{"compound": "C6HfMo2Si3", "space_group": "P3m1", "method": "r2SCAN", "density [g/cm³]": 6.074, "mean distance to the nearest neighbour [Å]": 1.945, "lattice constant a [Å]": 3.188, "lattice constant c [Å]": 16.36, "mean distance from the Hf site to its 4 nearest neighbours [Å]": 2.112}
{"compound": "CdAlAsTe", "space_group": "R3m", "method": "HSE12", "calculated smallest direct gap [eV]": 1.394, "hole mass (harmonic mean over directions) [m_e]": 0.258}
{"compound": "Al3As7Ga4", "space_group": "R3", "method": "MACE-MPA-0 (machine-learned potential)", "volume [Å³/atom]": 23.5}
{"compound": "Cr3Pt", "space_group": "Pm-3m", "method": "PBEsol+SOC", "density of states within about 0.2 eV of the Fermi level [states/eV per atom]": 1.209}
{"compound": "ordered Hg0.8Zn0.2Se0.2Te0.8", "space_group": "I-4m2", "system": "ε_biax = +2% in the (001) plane, all other strains zero", "method": "r2SCAN", "mean distance to the nearest neighbour [Å]": 2.785, "shortest distance from Te to its first shell of neighbours [Å]": 2.720, "longest distance from Te to its first shell of neighbours [Å]": 2.875}
{"compound": "H6RhY", "space_group": "R-3m", "method": "PBEsol", "volume [Å³/atom]": 7.9}
{"compound": "Sc9Al3O2", "space_group": "P-3m1", "system": "-1.2% uniaxial strain along [11-20]", "method": "r2SCAN", "lattice constant a [Å]": 6.227, "lattice constant c [Å]": 7.661, "density [g/cm³]": 3.367, "mean distance to the nearest neighbour [Å]": 2.385, "shortest distance from O to its first shell of neighbours [Å]": 2.172, "longest distance from O to its first shell of neighbours [Å]": 2.222}
{"compound": "oxygen (O)", "space_group": "P4_2/mnm", "method": "sX-LDA", "net moment [μB/atom]": 1.00}
{"compound": "CoPd2", "space_group": "Immm", "system": "moments alternating up-down-up-down", "method": "BEEF-vdW", "net moment [μB/atom]": 0.00}
{"compound": "As2Cu6La", "space_group": "P4/mmm", "system": "fixed SrCu6As2 cell", "method": "mBEEF", "density of states within about 0.2 eV of the Fermi level [states/eV per atom]": 0.329}
{"compound": "C6Cr3Ti2W", "space_group": "C2/m", "method": "BEEF-vdW", "density of states within about 0.4 eV of the Fermi level [states/eV per atom]": 0.579, "spin polarisation near the Fermi level [%]": 40.45, "largest spin moment on one atom [μB]": 1.766}
{"compound": "BiCu3Te4", "space_group": "C2/m", "method": "PET-OMat-S (machine-learned potential)", "energy of formation [eV/atom]": -0.01}